DFT results

DFT-r2SCAN gives Ba₂Sr₃Mg₂ in Cmmm, No. 65 a nearest neighbours (Sr–Mg) of 3.61 Å, a nearest neighbours (Ba–Mg) of 3.76 Å and a nearest neighbours (Sr–Sr) of 4.23 Å.

DFT-r2SCAN gives Na₃Np₃PuS₈ in R3̄m, No. 166 a nearest neighbours (Pu–S) of 2.75 Å, a nearest neighbours (Np–S) of 2.79 Å and a nearest neighbours (Na–S) of 2.94 Å.

r2SCAN+U predicts that cubic cobalt(II,III) oxide has a nearest neighbours (Co–O) of 1.92 Å.

DFT-r2SCAN gives CoIr₆Zn in C2/m, No. 12 a nearest neighbours (Ir–Ir) of 2.64 Å, a nearest neighbours (Co–Ir) of 2.67 Å and a nearest neighbours (Ir–Zn) of 2.69 Å.

r2SCAN+rVV10 predicts that CsCl₂F in P4/mmm, No. 123 has a nearest neighbours (Cl–Cl) of 2.07 Å, a nearest neighbours (Cl–F) of 2.40 Å and a nearest neighbours (Cs–F) of 2.93 Å.

r2SCAN+U+rVV10 gives Li₂PbMnI₆ in R3, No. 146 a nearest neighbours (Mn–I) of 2.90 Å, a nearest neighbours (Li–I) of 2.91 Å and a nearest neighbours (Pb–I) of 3.17 Å.

DFT-r2SCAN predicts that PuGa₄ in Imma, No. 74 has a nearest neighbours (Ga–Ga) of 2.60 Å and a nearest neighbours (Pu–Ga) of 3.03 Å.

DFT-r2SCAN gives ZrCoSiH in P4/nmm a nearest neighbours (Zr–H) of 2.14 Å and a nearest neighbours (Co–Si) of 2.24 Å.

DFT-r2SCAN gives BaPdZn2Ga in P4/mmm a nearest neighbours (Pd–Ga) of 2.41 Å, a nearest neighbours (Pd–Zn) of 2.46 Å and a nearest neighbours (Ba–Zn) of 3.44 Å.

r2SCAN+rVV10 gives Na₇O₂I₃ in Cmmm, No. 65 a nearest neighbours (Na–O) of 2.25 Å and a nearest neighbours (Na–I) of 3.25 Å.

r2SCAN+rVV10 gives Cs3CePu2Se6 in C2/m a nearest neighbours (Pu–Se) of 2.95 Å, a nearest neighbours (Ce–Se) of 2.99 Å and a nearest neighbours (Cs–Se) of 3.58 Å.

DFT-r2SCAN gives monoclinic barium carbonate a nearest neighbours (C–O) of 1.29 Å and a nearest neighbours (Ba–O) of 2.71 Å.

DFT-r2SCAN gives Zr2Ag2Zn15 in R-3m a nearest neighbours (Zn–Zn) of 2.47 Å, a nearest neighbours (Ag–Zn) of 2.65 Å and a nearest neighbours (Zr–Zn) of 3.03 Å.

r2SCAN+rVV10 gives KPbBeBr₅ in C2/c, No. 15 a nearest neighbours (Be–Br) of 2.19 Å, a nearest neighbours (Pb–Br) of 2.89 Å and a nearest neighbours (K–Br) of 3.13 Å.

DFT-r2SCAN gives La₃Ni₂Cu₂Ge₂Si₂ in Immm, No. 71 a nearest neighbours (Ni–Si) of 2.31 Å, a nearest neighbours (Ni–Ge) of 2.37 Å, a nearest neighbours (Cu–Si) of 2.46 Å, a nearest neighbours (La–Cu) of 3.14 Å and a nearest neighbours (La–Ni) of 3.21 Å.

DFT-r2SCAN predicts that Mn₃Pd₁₂Sn in P4/mmm, No. 123 has a nearest neighbours (Mn–Pd) of 2.75 Å, a nearest neighbours (Pd–Pd) of 2.75 Å and a nearest neighbours (Pd–Sn) of 2.78 Å.

r2SCAN+U gives ScNpO3 in Pnma a nearest neighbours (Sc–O) of 2.10 Å and a nearest neighbours (Np–O) of 2.33 Å.

DFT-r2SCAN gives Ti₆ZnGa₂ in C2/m, No. 12 a nearest neighbours (Ti–Ga) of 2.72 Å and a nearest neighbours (Ti–Zn) of 2.73 Å.

r2SCAN+rVV10 predicts that TlSc2I6 in C2/m has a nearest neighbours (Sc–I) of 2.87 Å and a nearest neighbours (Tl–I) of 3.40 Å.

DFT-r2SCAN gives Sr₄MgRu₃O₁₂ in Im3̄m, No. 229 a nearest neighbours (Ru–O) of 1.91 Å, a nearest neighbours (Mg–O) of 2.03 Å and a nearest neighbours (Sr–O) of 2.78 Å.

DFT-r2SCAN predicts that Zn₁₂In in I4/mmm, No. 139 has a nearest neighbours (Zn–Zn) of 2.56 Å and a nearest neighbours (Zn–In) of 3.02 Å.

r2SCAN+U predicts that NiTiMoO₆ in P4₂nm, No. 102 has a nearest neighbours (Mo–O) of 1.90 Å, a nearest neighbours (Ti–O) of 1.93 Å and a nearest neighbours (Ni–O) of 2.04 Å.

DFT-r2SCAN predicts that LiMoO₂(PO₄) in Pbcn, No. 60 has a nearest neighbours (P–O) of 1.50 Å, a nearest neighbours (Mo–O) of 1.70 Å and a nearest neighbours (Li–O) of 1.90 Å.

DFT-r2SCAN gives La₂Rh₂In in Immm, No. 71 a nearest neighbours (Rh–In) of 2.77 Å and a nearest neighbours (La–Rh) of 3.00 Å.